First-principles data

According to PBEsol on r²SCAN+rVV10 geometries, an antipolar o-Hf$_{0.5}$Zr$_{0.5}$O$_{2}$ (010) film (Pbca, freestanding, 2 cation layers thick) (clean slab, Hf and Zr on alternating planes, indexed to a 10.0 × 5.2 × 5.1 Å bulk cell) (remark: not checked against measurements) has an energy of the crystal that it was cut from relative to the bulk monoclinic (P21/c) phase of 40.9 meV per cation. According to r²SCAN+rVV10, a freestanding (001)-oriented tetragonal HfO$_{2}$ (P42/nmc) thin film with a thickness of 6 cation layers (3 adsorbed H$_{2}$O per face per 25 Å² surface unit cell, indices based on a 3.6 × 3.6 × 5.2 Å unit cell) (remark: not checked against measurements) has an energy of the crystal that it was cut from relative to the bulk monoclinic (P21/c) phase of 127.8 meV per cation.